Calculated properties

With a collision-limit estimate on CCSD(T)//PBE0-D3(BJ), we obtain for the gas-phase reaction BiMe2F → BiMe2 + F (remark: not checked against measurements) a maximum possible log10 k∞ at 200 °C, k∞ in s⁻¹ of -29.0, a maximum possible log10 k∞ at 300 °C, k∞ in s⁻¹ of -21.1 and a maximum possible log10 k∞ at 400 °C, k∞ in s⁻¹ of -15.5.
With rev-vdW-DF2, we obtain for the reaction of adsorbed N,N'-dimethylacetamidinate with adsorbed H2O to give adsorbed N,N'-dimethylacetamidine and adsorbed OH on Ru(10-11) (HMe-amd: N,N'-dimethylacetamidine, Me-amd: N,N'-dimethylacetamidinate) (remark: this method missed its lab check) a ΔE‡ from the separately adsorbed reactants of 0.48 eV.
Calculations on SiClF2(a) → SiF2(a) + Cl(a) on the Si-terminated (111) face of CoSi2 with rev-vdW-DF2 yield a r(Si···Cl) of the scissile bond in the transition structure of 3.02 angstrom, a transition-state imaginary-mode wavenumber with immobile slab atoms, sign dropped of 27 1/cm, a q_ads(TS), net Bader charge of -0.53 e and a ZPE correction to E_a,fwd of -0.02 eV.
Calculations on LiNbO3 in R3c (LiNbO3-type structure, in uniaxial strain normal to (0001), lateral lattice held) with DFT (r2SCAN) (remark: past the first instability in r2SCAN) yield a true tensile stress at 12% strain of 21.1 GPa, a true tensile stress at 15% strain of 23.9 GPa, a true tensile stress at 16.5% strain of 24.5 GPa, a true tensile stress at 18% strain of 24.4 GPa and a true tensile stress at 21% strain of 23.9 GPa.
With transition-state theory on ωB97M-V//r²SCAN+rVV10 with a CCSD(T) cluster correction, we obtain for the reaction H* + H* → H2(g) (recombinative desorption) at the two atoms of one dimer (Si-H and Si-H) on hydrogen-terminated Si(001)-2×1 surface, in-plane strain −1.5% (positive = tensile) (2.29 nm² cell) (remark: r2SCAN+rVV10 missed its lab check on barriers) a log10(k/s⁻¹) at 400 °C of -8.1, a log10(k/s⁻¹) at 600 °C of -3.2, a log10(k/s⁻¹) at 800 °C of -0.1 and a log10(k/s⁻¹) at 1000 °C of 2.1.
With HSE06 on r²SCAN+rVV10 geometries, we obtain for 5L-MoS2 in the AbA BcB AbA CaC AcA configuration (sites lettered from the bottom, anions in capitals) (remark: not checked against measurements) a calculated band gap E_g of 1.48 eV.
With ωB97M-V//PBE0-D3(BJ), we obtain for the gas-phase reaction WF4(OH)2 → WF3(OH)2 + F a bond dissociation energy at 298 K (as an enthalpy) of 442.4 kJ mol⁻¹, a ΔG (298 K, 1 bar) of 401 kJ mol⁻¹, a ΔG (500 K, 1 bar) of 374 kJ mol⁻¹ and a ΔG (700 K, 1 bar) of 346 kJ mol⁻¹.
Calculations on antimony at the boron position (Sb_B) in zinc-blende boron phosphide (neutral, 1e20 defects/cm³) with r²SCAN + T-matrix and Boltzmann transport (remark: this method missed its lab check; rough, as its electronic state depends on the k-points) yield a phonon thermal conductivity at room temperature with mean free paths limited to 20 nm by boundary scattering of 25.8 W m-1 K-1, a phonon thermal conductivity at room temperature with mean free paths limited to 100 nm by boundary scattering of 54.9 W m-1 K-1 and a phonon thermal conductivity at room temperature with mean free paths limited to 1000 nm by boundary scattering of 85.5 W m-1 K-1.
With rev-vdW-DF2, we obtain for the dissociation of adsorbed NH3 into adsorbed NH2 and H on Ir(111) at an EtCp precoverage of 1.2 nm⁻² (1.61 nm² cell) (remark: not checked against measurements) a reaction energy for separately adsorbed reactants and products of 0.40 eV.
Calculations on an O atom (neighbours Zn at 1.94 Å (which has 4 O), In at 2.14 Å (6 O), In at 2.23 Å (6 O), In at 2.38 Å (4 O); 2.79 Å from the defect) at an O vacancy (charge +1; the missing O was bonded to 3 In; nearest metals In at 1.8 Å, In at 2.3 Å, In at 3.4 Å, In at 3.6 Å and In at 3.7 Å) in amorphous InZnO_x (In/Zn = 2/1) with LAK on r²SCAN geometries (remark: not checked against measurements; a learned potential made the glass; it may ionize in a larger cell; this form is never the stable one in HSE06) yield a ¹⁷O Fermi contact term of -65.3 MHz, a ¹⁷O HFC tensor principal value of least magnitude of -56.1 MHz, an intermediate-magnitude principal value of the ¹⁷O hyperfine tensor of -56.4 MHz and a ¹⁷O HFC tensor principal value of greatest magnitude of -83.4 MHz.
Calculations on the reaction MoO2(acac)2 → MoO(acac)2* + O* (MoO2(acac)2 = bis(acetylacetonato)dioxomolybdenum) on pristine W(110) (1.48 nm² cell) with RPBE//r²SCAN+rVV10 (remark: not checked against measurements; a structure isn't fully relaxed; other bonds change too) yield a ΔE_rxn (separated reactants → adsorbed products, surface annealed) of -2.55 eV.
Calculations on a Zn atom (bonded to 5 O at 1.91 to 2.43 Å) in amorphous In-Ga-Zn oxide (In:Ga:Zn = 10:1:1) (defect-free, quenched sample 2) with DFT (r2SCAN) (remark: such values missed their lab check; a learned potential made the glass; the sign means little, as η is near 1) yield a C_Q(⁶⁷Zn) of 20.5 MHz and an electric field gradient asymmetry parameter of 0.93.
With PBEsol on HSE06 geometries, we obtain for a nitrogen–copper defect pair (N_O–Cu_i) in quartz (silicon dioxide) in P3221, trigonal (charge +1, spin 1/2, about C1 symmetry, nucleus: Cu with 1 N at 1.82 Å and 3 O at 1.93 to 2.31 Å, part of the defect and with the most spin) a spin-up minus spin-down electron count in the atom's Voronoi cell of 0.488 electrons.
Calculations on a surface Mo atom (bonded to 10 Mo, and to N and Si of the adsorbate; 0.1 Å above the adsorbate-free surface's top heavy atom) beside intact adsorbed SiH3(NiPr2) on bare Mo(110) surface (coverage 0.89 per nm²) with r²SCAN on r²SCAN+rVV10 geometries (remark: at best metastable, as a reacted form is lower) yield a Bader charge on Mo in the ground state of 0.25 e and a Mo Bader charge (core-hole state, incl. hole charge) of -0.21 e.
Calculations on platinum at the silicon position (Pt_Si) in α-silicon nitride (on the 6c site with 4 N neighbours at a mean 1.74 Å) with DD-RSH-CAM (remark: spin-orbit coupling matters here, and is left out; less sure for a partly filled d or f shell) yield an E(2+/+) - E_VBM of 0.70 eV, an E_CBM - E(2+/+) of 6.55 eV, an E(+/0) - E_VBM of 1.77 eV, an E_CBM - E(+/0) of 5.48 eV, an E(0/−) - E_VBM of 2.96 eV and an E_CBM - E(0/−) of 4.29 eV.
With r²SCAN+rVV10, we obtain for an MFM capacitor at V = 0 (film: Pca21 Hf0.5Zr0.5O2 (001), both electrodes: W (110)) (8 cation planes thick, ordered alloy, bcc W strained to fit the film, abrupt single-domain model, polarization counted from cubic fluorite, with 1/6 O added for each outermost cation at its top interface) (remark: not checked against measurements; such voltages were far off in lab checks, mostly with the wrong sign) a V_bi at D = 0 (top electron barrier minus bottom) of -0.01 V.